Crystal & Space group & Case & Method & Remark & Result \\
\hline
(1 0 1) tetragonal Au-Ag-Zn compound Au$_5$Ag$_4$Zn surface & P4/mmm & film thickness 11.4 Å & vdW-DF3-opt1 & - & WF 4.9 eV \\
orthorhombic Zr-Ti-Nb-Bi compound Zr$_4$Ti$_2$NbBi & Amm2 & - & PET-OMat-S (machine-learned potential) & - & K$_0$ 93 GPa \\
Si2Se & - & neutral Si vacancy (next to 4 Si) in a sheet, 24-atom cell, Se-rich & HSE06 & - & ΔE$_f$ 2.3 eV \\
(1 0 0) tetragonal Hf-W-Ga compound Hf$_2$WGa$_2$ surface & P4/mbm & film thickness 3.4 Å & r²SCAN & - & surface energy per unit area 2.5 J/m2 \\
monoclinic In$_2$GaAlAs$_4$ (indium gallium aluminum arsenide) & Pm & P$_{\mathrm{As}}$ (next to 1 Ga and 3 In), 1 out of 16 & LDA & doubtful: it includes the strain energy of another functional's geometry & substitutional energy -0.1 eV \\
IrSn4 & - & (100) film, about 13 Å thick & PBEsol & doubtful & near-Fermi-level density of states (DOS, window half-width ≈ 0.2 eV) 0.552 states/eV per atom \\
monoclinic BaIrO$_3$ (barium iridium oxide) & C2/c & K$_{\mathrm{Ba}}$ (10-fold site), 1 out of 6 & r²SCAN+rVV10 & - & substitutional energy 3.3 eV \\
(10-10) rhombohedral Fe-Pt-Ni compound Fe$_2$PtNi surface & R-3m & film thickness 4.5 Å & HSE06 & - & magnetic moment 2.0 μ_B/atom \\